Calculated properties

Calculations on Be<sub>4</sub>FeRu<sub>3</sub>Si<sub>4</sub> (space group Imm2) with DFT (r2SCAN) yield a mixing energy relative to BeRuSi and BeFeSi in the I4mm structure of 18.89 meV/atom.